## bare NiSi (010) substrate (Pnma axes, b < a, c), I atom (bonded to H, and to Ni of the surface) of intact adsorbed HI, θ = 0.89 nm⁻²
r²SCAN ΔSCF on r²SCAN+rVV10 geometries results
remark: its lab check passed, but had no case like this; the thin slab distorts; the surface is metastable, as it has a lower form; at best metastable, as a reacted form is lower
I 3d5/2 core-level binding energy relative to EF (calibrated against one experimental peak): 620.90 eV

## a-SiO2 with 2.1 OSiMe3/nm² and 2.1 OH/nm², I atom (bonded to Hf; one of 4 alike) of intact adsorbed HfI4, θ = 0.69 nm⁻²
r²SCAN ΔSCF on r²SCAN+rVV10 geometries results
remark: its lab check passed, but had no case like this; one small patch, and a learned potential made the glass; the surface is metastable, as it has a lower form
I 3d5/2 core-level binding energy (CLBE, from the surface's pre-adsorption vacuum level, aligned to one measured peak): 623.80 eV

## bare TiN(100), I atom (bonded to Ti of the surface) of reacted HI (split into I (on Ti) and H (on Ti)), coverage 0.86 per nm²
RPBE ΔSCF on r²SCAN+rVV10 geometries results
remark: its lab check passed, but had no case like this; other products may be lower
I 3d5/2 core-level binding energy relative to EF (calibrated against one experimental peak): 619.05 eV